At the r2SCAN+rVV10 level, BeNiLa$_2$I (No. 187) shows an orbital-resolved DOS at E$_F$ for La 5d (eV⁻¹ per La atom) of 0.68, an orbital-resolved DOS at E$_F$ for La 4f (eV⁻¹ per La atom) of 0.082, an orbital-resolved DOS at E$_F$ for Ni 3d (eV⁻¹ per Ni atom) of 0.25 and an orbital-resolved DOS at E$_F$ for I 5p (eV⁻¹ per I atom) of 0.037. At the r2SCAN level, AlLa$_2$ (No. 189) shows an orbital-resolved DOS at E$_F$ for La 5d (eV⁻¹ per La atom) of 0.78, an orbital-resolved DOS at E$_F$ for La 4f (eV⁻¹ per La atom) of 0.074 and an orbital-resolved DOS at E$_F$ for Al 3p (eV⁻¹ per Al atom) of 0.29. At the r2SCAN level, ZrTa2Nb6 (C2/m) shows an orbital-resolved DOS at E$_F$ for Zr 4d (eV⁻¹ per Zr atom) of 1.20, an orbital-resolved DOS at E$_F$ for Ta 5d (eV⁻¹ per Ta atom) of 1.13 and an orbital-resolved DOS at E$_F$ for Nb 4d (eV⁻¹ per Nb atom) of 1.16. According to r2SCAN, AgV4S8 (F-43m) has an orbital-resolved DOS at E$_F$ for Ag 4d (eV⁻¹ per Ag atom) of 0.68, an orbital-resolved DOS at E$_F$ for V 3d (eV⁻¹ per V atom) of 1.20 and an orbital-resolved DOS at E$_F$ for S 3p (eV⁻¹ per S atom) of 0.48. At the r2SCAN level, Rh$_6$ScSi$_4$ (No. 187) shows an orbital-resolved DOS at E$_F$ for Sc 3d (eV⁻¹ per Sc atom) of 0.44, an orbital-resolved DOS at E$_F$ for Rh 4d (eV⁻¹ per Rh atom) of 0.37 and an orbital-resolved DOS at E$_F$ for Si 3p (eV⁻¹ per Si atom) of 0.14. According to r2SCAN+rVV10, Sc$_4$CBr$_4$Cl (No. 12) has an orbital-resolved DOS at E$_F$ for Sc 3d (eV⁻¹ per Sc atom) of 0.90, an orbital-resolved DOS at E$_F$ for C 2p (eV⁻¹ per C atom) of 0.057, an orbital-resolved DOS at E$_F$ for Br 4p (eV⁻¹ per Br atom) of 0.054 and an orbital-resolved DOS at E$_F$ for Cl 3p (eV⁻¹ per Cl atom) of 0.033. At the r2SCAN+rVV10 level, BiBa$_3$O (No. 221) shows an orbital-resolved DOS at E$_F$ for Ba 5d (eV⁻¹ per Ba atom) of 0.81, an orbital-resolved DOS at E$_F$ for Bi 6s (eV⁻¹ per Bi atom) of 0.012, an orbital-resolved DOS at E$_F$ for Bi 6p (eV⁻¹ per Bi atom) of 0.083 and an orbital-resolved DOS at E$_F$ for O 2p (eV⁻¹ per O atom) of 0.015. According to r2SCAN, La8CuIn2 (C2/m) has an orbital-resolved DOS at E$_F$ for La 5d (eV⁻¹ per La atom) of 0.80, an orbital-resolved DOS at E$_F$ for La 4f (eV⁻¹ per La atom) of 0.098, an orbital-resolved DOS at E$_F$ for Cu 3d (eV⁻¹ per Cu atom) of 0.10, an orbital-resolved DOS at E$_F$ for In 5s (eV⁻¹ per In atom) of 0.016 and an orbital-resolved DOS at E$_F$ for In 5p (eV⁻¹ per In atom) of 0.21. According to r2SCAN, InPd$_2$Pu$_2$ (No. 127) has an orbital-resolved DOS at E$_F$ for Pu 6d (eV⁻¹ per Pu atom) of 0.48, an orbital-resolved DOS at E$_F$ for Pu 5f (eV⁻¹ per Pu atom) of 1.76, an orbital-resolved DOS at E$_F$ for Pd 4d (eV⁻¹ per Pd atom) of 0.11, an orbital-resolved DOS at E$_F$ for In 5s (eV⁻¹ per In atom) of 0.034 and an orbital-resolved DOS at E$_F$ for In 5p (eV⁻¹ per In atom) of 0.33. At the r2SCAN level, Pd4Au5Zn2 (P2/m) shows an orbital-resolved DOS at E$_F$ for Pd 4d (eV⁻¹ per Pd atom) of 0.22, an orbital-resolved DOS at E$_F$ for Au 5d (eV⁻¹ per Au atom) of 0.091 and an orbital-resolved DOS at E$_F$ for Zn 3d (eV⁻¹ per Zn atom) of 0.005. At the r2SCAN level, MgNi4Ga8 (I4/mmm) shows an orbital-resolved DOS at E$_F$ for Ni 3d (eV⁻¹ per Ni atom) of 0.46, an orbital-resolved DOS at E$_F$ for Ga 4s (eV⁻¹ per Ga atom) of 0.072 and an orbital-resolved DOS at E$_F$ for Ga 4p (eV⁻¹ per Ga atom) of 0.26. At the r2SCAN level, Pt$_3$BaGe$_2$ (No. 12) shows an orbital-resolved DOS at E$_F$ for Ba 5d (eV⁻¹ per Ba atom) of 0.39, an orbital-resolved DOS at E$_F$ for Pt 5d (eV⁻¹ per Pt atom) of 0.35, an orbital-resolved DOS at E$_F$ for Ge 4s (eV⁻¹ per Ge atom) of 0.050 and an orbital-resolved DOS at E$_F$ for Ge 4p (eV⁻¹ per Ge atom) of 0.38. According to r2SCAN, Hf2CuB2 (Cmmm) has an orbital-resolved DOS at E$_F$ for Hf 5d (eV⁻¹ per Hf atom) of 0.58, an orbital-resolved DOS at E$_F$ for Cu 3d (eV⁻¹ per Cu atom) of 0.17 and an orbital-resolved DOS at E$_F$ for B 2p (eV⁻¹ per B atom) of 0.12. At the r2SCAN level, MnCo3Sb12 (R-3) shows an orbital-resolved DOS at E$_F$ for Mn 3d (eV⁻¹ per Mn atom) of 0.74, an orbital-resolved DOS at E$_F$ for Co 3d (eV⁻¹ per Co atom) of 0.22, an orbital-resolved DOS at E$_F$ for Sb 5s (eV⁻¹ per Sb atom) of 0.021 and an orbital-resolved DOS at E$_F$ for Sb 5p (eV⁻¹ per Sb atom) of 0.089. According to r2SCAN, Al$_{12}$Y$_{17}$ (No. 217) has an orbital-resolved DOS at E$_F$ for Y 4d (eV⁻¹ per Y atom) of 0.63 and an orbital-resolved DOS at E$_F$ for Al 3p (eV⁻¹ per Al atom) of 0.23. According to r2SCAN+rVV10, AuCo$_3$Sb$_{12}$ (No. 148) has an orbital-resolved DOS at E$_F$ for Co 3d (eV⁻¹ per Co atom) of 0.79, an orbital-resolved DOS at E$_F$ for Au 5d (eV⁻¹ per Au atom) of 0.28, an orbital-resolved DOS at E$_F$ for Sb 5s (eV⁻¹ per Sb atom) of 0.077 and an orbital-resolved DOS at E$_F$ for Sb 5p (eV⁻¹ per Sb atom) of 0.26. At the r2SCAN level, ZnNi$_3$ (No. 59) shows an orbital-resolved DOS at E$_F$ for Ni 3d (eV⁻¹ per Ni atom) of 1.09 and an orbital-resolved DOS at E$_F$ for Zn 3d (eV⁻¹ per Zn atom) of 0.016. According to r2SCAN, Pd$_4$Sc$_4$Y$_3$ (No. 71) has an orbital-resolved DOS at E$_F$ for Y 4d (eV⁻¹ per Y atom) of 1.19, an orbital-resolved DOS at E$_F$ for Sc 3d (eV⁻¹ per Sc atom) of 1.06 and an orbital-resolved DOS at E$_F$ for Pd 4d (eV⁻¹ per Pd atom) of 0.12. At the r2SCAN level, Zn$_3$Au$_4$ (No. 148) shows an orbital-resolved DOS at E$_F$ for Au 5d (eV⁻¹ per Au atom) of 0.058 and an orbital-resolved DOS at E$_F$ for Zn 3d (eV⁻¹ per Zn atom) of 0.005. At the r2SCAN level, Co$_3$DyP$_2$ (No. 59) shows an orbital-resolved DOS at E$_F$ for Dy 5d (eV⁻¹ per Dy atom) of 0.45, an orbital-resolved DOS at E$_F$ for Co 3d (eV⁻¹ per Co atom) of 0.53 and an orbital-resolved DOS at E$_F$ for P 3p (eV⁻¹ per P atom) of 0.17. At the r2SCAN level, Pt$_5$RuZr$_2$ (No. 55) shows an orbital-resolved DOS at E$_F$ for Zr 4d (eV⁻¹ per Zr atom) of 0.18, an orbital-resolved DOS at E$_F$ for Ru 4d (eV⁻¹ per Ru atom) of 1.29 and an orbital-resolved DOS at E$_F$ for Pt 5d (eV⁻¹ per Pt atom) of 0.52. At the r2SCAN level, Hf$_7$B$_4$C$_4$ (No. 71) shows an orbital-resolved DOS at E$_F$ for Hf 5d (eV⁻¹ per Hf atom) of 0.23, an orbital-resolved DOS at E$_F$ for B 2p (eV⁻¹ per B atom) of 0.051 and an orbital-resolved DOS at E$_F$ for C 2p (eV⁻¹ per C atom) of 0.091. At the r2SCAN level, RuScY$_2$ (No. 62) shows an orbital-resolved DOS at E$_F$ for Y 4d (eV⁻¹ per Y atom) of 0.52, an orbital-resolved DOS at E$_F$ for Sc 3d (eV⁻¹ per Sc atom) of 0.56 and an orbital-resolved DOS at E$_F$ for Ru 4d (eV⁻¹ per Ru atom) of 0.19. At the r2SCAN level, ZrTa2Mn3 (P4/mmm) shows an orbital-resolved DOS at E$_F$ for Zr 4d (eV⁻¹ per Zr atom) of 0.17, an orbital-resolved DOS at E$_F$ for Ta 5d (eV⁻¹ per Ta atom) of 0.14 and an orbital-resolved DOS at E$_F$ for Mn 3d (eV⁻¹ per Mn atom) of 0.86.